First-principles data

We ran r²SCAN+rVV10 on monoclinic Y4CuTe2Se (P2/m, #10) (remark: metallic, and in good metals electrons carry most of the heat) and found that its B/G ratio is 1.96, its longitudinal elastic wave velocity (v_l) is 4.36 km/s, its S-wave velocity V_S is 2.40 km/s, its average acoustic velocity is 2.68 km/s, its θ_D is 268 K and its amorphous limit of the lattice thermal conductivity is 0.58 W/(m K).